When the (111) face of Heusler ScAu2Al is calculated with r2SCAN, the surface energy is 1.24 J/m².

We ran r2SCAN on the (101) face of lithium borocarbide [I41md, No. 109] and found that its surface energy is 1.16 J/m².

When the (201) surface of V6InSn [Pm-3] is calculated with PBEsol, the surface energy is 2.08 J/m².

When the (201) surface of Li3Mg2Ni2RuO8 [Cmm2] is calculated with r²SCAN+U (remark: may be polar), the surface energy is 1.31 J/m².

We ran PBEsol on the (11-21) face of NbMnSi [P-62m, No. 189] and found that its surface energy is 2.61 J/m².

We ran r²SCAN+rVV10 on the (02-21) surface of TeO3 [R-3c] and found that its surface energy is 1.68 J/m².

When the (110) face of Ag2BeSnSe4 [I-4, No. 82] is calculated with r²SCAN+rVV10, the surface energy is 0.78 J/m².

We ran r2SCAN on the (310) face of Y2CuTe4 [Fd-3m, No. 227] and found that its surface energy is 0.33 J/m².

We ran r2SCAN on the (021) face of V2Os2H3 [Pbam, No. 55] and found that its surface energy is 1.80 J/m².

When the (100) face of SiN2 [Pa-3, No. 205] is calculated with r²SCAN+rVV10, the surface energy is 2.83 J/m².

We ran r2SCAN on the (210) face of Ba3Ta4O12 [P4/mmm, No. 123] and found that its surface energy is 1.17 J/m².

When the (011) face of YNi2 [Cmcm, No. 63] (without spin polarization) is calculated with r2SCAN, the surface energy is 1.40 J/m².